First-principles data

WNi$_3$Rh$_2$ (Cmmm, #65); r²SCAN; minimum Ni–Rh interatomic distance 2.55 angstrom; minimum W–Rh interatomic distance 2.55 angstrom; nearest-neighbour Ni–Ni distance 2.59 angstrom
LaInBi2 (P4/mmm); r²SCAN+rVV10 (remark: metallic, and in good metals electrons carry most of the heat); Pugh's ratio B/G 3.22; speed of sound (longitudinal) 2.88 km s⁻¹; shear wave velocity 1.35 km s⁻¹; mean sound velocity v$_m$ 1.52 km s⁻¹; Debye temperature 146 K; minimum lattice contribution to the thermal conductivity 0.32 W m-1 K-1
YSc$_2$RhAl$_3$Si$_2$ (Amm2, #38); r²SCAN; reflectivity (450 nm) 51 %; reflectivity (550 nm) 47 %; reflectivity (633 nm) 49 %; reflectivity (650 nm) 49 %
Ba$_2$PdBr$_6$ (P2$_1$/c, #14); r²SCAN+rVV10; formation energy per atom -1.82 eV per atom
LiAc$_2$TaS$_6$ (R-3, #148); r²SCAN; VB1–VB2 splitting 0.52 eV
C10H7ClN4 (P-1); r²SCAN+rVV10; V$_{zz}$ at the Cl nucleus 35.5 ×10²¹ V/m²; EFG asymmetry parameter η at the Cl site 0.01; Cl NQCC (absolute value) 70.1 MHz; highest-frequency Cl NQR line 35.1 MHz
RbYPuCl$_6$ (P-31c, #163); r²SCAN+U; E_above_hull 17 meV per atom; mass per unit volume 3.32 g/cm^3
CsAgScCl$_5$ (C2/c, #15); r²SCAN+rVV10; Cl 3p-band center vs. VBM (occupied states) -2.27 eV
InAgGeS4 (I-4); r²SCAN; Pugh's ratio B/G 1.87; speed of sound (longitudinal) 3.75 km s⁻¹; shear wave velocity 2.10 km s⁻¹; mean sound velocity v$_m$ 2.33 km s⁻¹; Debye temperature 243 K; minimum lattice contribution to the thermal conductivity 0.54 W m-1 K-1
Ta$_2$PdSe$_2$S$_4$ (C2/m, #12); r²SCAN+rVV10; unscreened intraband plasma energy 1.92 eV; minimum principal-axis bare plasma energy ħω_p,min 0.32 eV; lowest plasmon energy 21.58 eV; α$_s$ (opaque sample) 66 %; visible light transmittance of a 10 nm film 44 %; hyperbolic bandwidth 0.35 eV
SrAu$_5$Zn$_2$ (Immm, #71); r²SCAN; imaginary part of the interband dielectric function at 3 eV 5.3; imaginary part of the interband dielectric function at 5 eV 4.5
Bi$_2$Sb$_2$Po$_3$Se$_3$ (R3m, #160); r²SCAN+rVV10; formation energy per atom -0.24 eV per atom
Y$_3$WAl$_3$Ge$_2$ (P-62m, #189); r²SCAN; net magnetization 0.00 Bohr magnetons per atom
LiAg$_2$PS$_4$ (I-42m, #121); r²SCAN; E_above_hull 22 meV per atom; cohesive energy E$_c$ 3.33 eV per atom; mass per unit volume 3.73 g/cm^3
Tl$_2$Ag$_2$SnTe$_4$ (Fmm2, #42); r²SCAN+rVV10; formation energy per atom -0.24 eV per atom
copper diselenite (C2/c, #15); HSE; computed smallest direct band-gap energy E$_g$,dir 3.71 eV